- ScPt₇ [Fm-3m, no. 225], neutral platinum vacancy (VPt) (next to 12 Pt), 32-atom cell, Sc-rich: DFT (LDA) (remark: doubtful: it includes the strain energy of another functional's geometry) defect formation enthalpy ΔHf 2.08 eV
- LaYSeS [R3m, no. 160]: rVV10 (remark: doubtful: it includes the strain energy of another functional's geometry) ΔHf -2.04 eV atom⁻¹
- RuRh₃ [Pm-3m, no. 221]: DFT-PBEsol near-Fermi-level density of states (DOS, window half-width ≈ 0.4 eV) 1.240 states/eV per atom
- NiAs-type PtSn, silicon incorporated on the tin sublattice (SiSn), 1 in 24: r2SCAN+SOC (remark: doubtful: it includes the strain energy of another functional's geometry) substitution energy E_sub 0.27 eV
- Sc₃MnAl₃Si₂ [P31m, no. 157], tin incorporated on the silicon sublattice (SnSi), 1 in 6: PBEsol+DMFT (remark: not the ground state) largest screened d-shell local moment in the paramagnetic phase 2.001 μB, maximum short-time (τ = 0) d-shell moment 2.607 μB
- YPd2Ga, (100) film, about 7 Å thick, with Si for the outermost Ga: BEEF-vdW work function 4.55 eV
- tetra-auricupride (AuCu), scandium incorporated on the copper sublattice (ScCu), 1 in 16: r2SCAN+SOC near-Fermi-level density of states (DOS, window half-width ≈ 0.4 eV) 0.303 states/eV per atom
- Co₄Ni₃ [P6₃/m, no. 176]: DFT-PBEsol atomic volume 10.4 Å³/atom
- Ag4B4TeSSe6 [P1]: DFT-PBEsol (remark: doubtful) hole effective mass (harmonic mean over directions) 0.675 mₑ
- Nb₆CuAs₂ [P-62m, no. 189]: AM05 near-Fermi-level density of states (DOS, window half-width ≈ 0.4 eV) 0.806 states/eV per atom
- ordered LaIr₂Sn₁.₅Ge₀.₅ [P-4m2, no. 115], neutral iridium vacancy (VIr) (site 3 of 3), 30-atom cell: DFT-HSE06 near-Fermi-level density of states (DOS, window half-width ≈ 0.4 eV) 0.415 states/eV per atom
- Ti₃GaCN [P-3m1, no. 164], neutral titanium vacancy (VTi) (next to 6 N), 48-atom cell, from the pure elements: DFT (LDA) (remark: doubtful: it includes the strain energy of another functional's geometry) defect formation enthalpy ΔHf 4.05 eV
- Cu₂SnP₂ [P-3m1, no. 164], (11-20) surface, 3.8 Å film: DFT-PBEsol near-Fermi-level density of states (DOS, window half-width ≈ 0.2 eV) 0.582 states/eV per atom
- ordered CoNiGe₀.₅Si₁.₅ [Pm, no. 6], neutral silicon vacancy (VSi) (next to 4 Co, 2 Ni and 2 Si), 32-atom cell: r2SCAN+rVV10+SOC near-Fermi-level density of states (DOS, window half-width ≈ 0.4 eV) 0.403 states/eV per atom
- Y3Cu2 [Cmmm], (110) surface, 8.5 Å film: DFT-r2SCAN near-Fermi-level density of states (DOS, window half-width ≈ 0.2 eV) 1.116 states/eV per atom
- RhNi [I4₁/amd, no. 141], (100) surface, 5.4 Å film: HSEsol calculated electronic band gap 0.00 eV
- MgMn₂F₆ [R-3, no. 148], (0001) surface, 15.2 Å film: DFT-PBEsol (remark: doubtful: the cell's symmetry or starting geometry may have kept it from a lower structure) surface energy γ 0.42 J/m2
- LiMgCl₂Br [P2₁/m, no. 11]: DFT-HSE06 closest atom–atom distance 2.382 angstrom
- Ti₂PtPd [Cmmm, no. 65], neutral oxygen interstitial defect (Oᵢ), 32-atom cell, from the pure elements: DFT (LDA) (remark: doubtful: it includes the strain energy of another functional's geometry) defect formation enthalpy ΔHf -4.26 eV
- Sc₂PdCu₂ [P4/mbm, no. 127], (101) surface, 12.3 Å film: DFT-r2SCAN surface energy γ 1.41 J/m2
- Ni₂AgAl₃ [P4/mmm, no. 123], neutral nickel-on-silver antisite (NiAg), 24-atom cell: DFT-r2SCAN near-Fermi-level density of states (DOS, window half-width ≈ 0.4 eV) 0.365 states/eV per atom
- W3Mo [C2/m], Ta substituting for Mo, 1 in 8: HSEsol near-Fermi-level density of states (DOS, window half-width ≈ 0.4 eV) 0.351 states/eV per atom
- Ta8BP3 [P422]: DFT-r2SCAN atomic volume 15.0 Å³/atom
- MgTiRhPt [P-42m]: PET-OMAD-S (machine-learned potential) atomic volume 14.9 Å³/atom